Calculations on NiPdPt2Si4 in #6 with GGA-PBEsol yield an E_f of -0.67 eV atom⁻¹. Calculations on BrCl2Tl3 in #187 with GGA-PBEsol yield an E_f of -0.91 eV atom⁻¹.